{"formula": "ZrTi2Ni", "sg": "Cmcm, No. 63", "xc": "r²SCAN", "ΔEf [eV per atom]": -0.22}
{"formula": "Sc2GeTe4", "sg": "C2/m, No. 12", "xc": "Boltzmann equation in r2SCAN", "r2SCAN BTE mode-averaged phonon linewidth normalized by frequency at 300 K [%]": 8.58}
{"formula": "K4Fe2O5", "sg": "P21/c, No. 14", "xc": "Meep, on r2SCAN with the gap of HSE06", "wire grid polarizer contrast ratio at 248 nm [dB]": 7.7, "248 nm transmittance as a wire-grid polarizer [%]": 75}
{"formula": "PdSn4", "sg": "Ccce, No. 68", "xc": "the bands' velocities (r2SCAN, with PBEsol's spin-orbit correction)", "ħω_p (r²SCAN) [eV]": 4.31}